Simulation summary

- amorphous indium-zinc oxide (1:2 In:Zn), Zn atom (bonded to 4 O; 3.31 Å from the defect) at an O vacancy (charge +2; the missing O was bonded to 2 In and 2 Zn; nearest metals Zn at 1.7 Å, In at 2.2 Å, In at 2.3 Å, Zn at 2.9 Å and Zn at 3.2 Å): r2SCAN meta-GGA (remark: not checked against measurements; a learned potential made the glass; without the cell's charged background, about 0.2 eV higher per unit of positive charge; with the core hole its sign may differ) initial-state Zn 1s binding-energy shift (relative to its element's mean in the defect-free film) 0.07 eV, initial-state Zn 1s binding-energy shift (relative to the same atom without the defect) -0.01 eV
- amorphous gallium-zinc oxide (1:2 Ga:Zn), Zn atom (bonded to 4 O; 3.25 Å from the defect) at an O vacancy (charge +2; the missing O was bonded to 1 Ga and 2 Zn; nearest metals Zn at 2.4 Å, Ga at 2.4 Å, Zn at 3.0 Å, Zn at 3.2 Å and Zn at 3.5 Å): r2SCAN meta-GGA (remark: not checked against measurements; a learned potential made the glass; without the cell's charged background, about 0.2 eV higher per unit of positive charge; with the core hole its sign may differ) initial-state Zn 1s binding-energy shift (relative to its element's mean in the defect-free film) 0.00 eV, initial-state Zn 1s binding-energy shift (relative to the same atom without the defect) 0.22 eV
- amorphous gallium-zinc oxide (1:5 Ga:Zn), Zn atom (bonded to 4 O; 3.10 Å from the defect) at interstitial H (charge -1; as a hydroxyl; nearest metals Ga at 2.4 Å, Zn at 2.4 Å, Zn at 2.8 Å, Zn at 3.0 Å and Zn at 3.1 Å): r2SCAN meta-GGA (remark: not checked against measurements; a learned potential made the glass; metals trap two of the electrons, and in HSE06 such forms are almost never as stable as charge +1; includes a lasting rearrangement of the glass; without the cell's charged background, about 0.2 eV higher per unit of positive charge; with the core hole its sign may differ) initial-state Zn 1s binding-energy shift (relative to its element's mean in the defect-free film) -0.38 eV, initial-state Zn 1s binding-energy shift (relative to the same atom without the defect) -0.31 eV
- amorphous 1:3:6 indium-gallium-zinc oxide, Zn atom (bonded to 4 O; 2.56 Å from the defect) at interstitial H (charge -1; as a hydroxyl; nearest metals Ga at 2.3 Å, Zn at 2.3 Å, Zn at 2.6 Å, Zn at 2.7 Å and Zn at 2.8 Å): r2SCAN meta-GGA (remark: not checked against measurements; a learned potential made the glass; metals trap two of the electrons, and in HSE06 such forms are almost never as stable as charge +1; without the cell's charged background, about 0.2 eV higher per unit of positive charge; with the core hole its sign may differ) initial-state Zn 1s binding-energy shift (relative to its element's mean in the defect-free film) 0.05 eV, initial-state Zn 1s binding-energy shift (relative to the same atom without the defect) -0.23 eV
- amorphous indium-zinc oxide (1:3 In:Zn), Zn atom (bonded to 4 O; 2.89 Å from the defect) at interstitial H (charge -1; as H on metal; nearest metals Zn at 1.7 Å, In at 1.9 Å, Zn at 2.2 Å, In at 2.5 Å and Zn at 2.9 Å): r2SCAN meta-GGA (remark: not checked against measurements; a learned potential made the glass; usually not the lowest form at this charge; without the cell's charged background, about 0.2 eV higher per unit of positive charge; with the core hole its sign may differ) initial-state Zn 1s binding-energy shift (relative to its element's mean in the defect-free film) -0.26 eV, initial-state Zn 1s binding-energy shift (relative to the same atom without the defect) -0.07 eV
- amorphous 2:1:3 indium-gallium-zinc oxide, Zn atom (bonded to 4 O; 3.91 Å from the defect) at an O vacancy with one H 3.6 Å away (charge -1; as H on metal; the missing O was bonded to 1 In, 2 Ga and 1 Zn; the metals nearest to the vacant site are Ga at 1.3 Å, In at 1.7 Å, Zn at 2.7 Å, Ga at 3.1 Å and Zn at 3.3 Å): r2SCAN meta-GGA (remark: not checked against measurements; a learned potential made the glass; metals trap two of the electrons, and in HSE06 such forms are almost never as stable as charge +1; without the cell's charged background, about 0.2 eV higher per unit of positive charge; with the core hole its sign may differ) initial-state Zn 1s binding-energy shift (relative to its element's mean in the defect-free film) 0.03 eV, initial-state Zn 1s binding-energy shift (relative to the same atom without the defect) 0.12 eV
- amorphous InGaZnO₄ quenched at 3 K/ps, Zn atom (bonded to 5 O; 3.29 Å from the defect) at an O vacancy with one H 2.4 Å away (charge -1; as H on metal; the missing O was bonded to 2 Ga and 1 Zn; the metals nearest to the vacant site are Zn at 1.4 Å, Ga at 1.4 Å, Ga at 2.0 Å, Zn at 3.4 Å and Zn at 3.7 Å): r2SCAN meta-GGA (remark: not checked against measurements; a learned potential made the glass; it may ionize in a larger cell; metals trap two of the electrons, and in HSE06 such forms are almost never as stable as charge +1; without the cell's charged background, about 0.2 eV higher per unit of positive charge; with the core hole its sign may differ) initial-state Zn 1s binding-energy shift (relative to its element's mean in the defect-free film) -0.01 eV, initial-state Zn 1s binding-energy shift (relative to the same atom without the defect) -0.05 eV
- amorphous indium-zinc oxide (1:5 In:Zn), Zn atom (with a share of the trapped electrons; neighbours O at 2.00, 2.04 and 2.09 Å; nearest metal Zn at 2.60 Å; 4.53 Å from the defect) at interstitial H (charge -1; as a hydroxyl; nearest metals Zn at 2.5 Å, Zn at 2.5 Å, Zn at 2.5 Å, Zn at 2.6 Å and Zn at 3.1 Å): r2SCAN meta-GGA (remark: not checked against measurements; a learned potential made the glass; it may ionize in a larger cell; metals trap two of the electrons, and in HSE06 such forms are almost never as stable as charge +1; without the cell's charged background, about 0.2 eV higher per unit of positive charge; with the core hole its sign may differ) initial-state Zn 1s binding-energy shift (relative to its element's mean in the defect-free film) 0.71 eV, initial-state Zn 1s binding-energy shift (relative to the same atom without the defect) 0.66 eV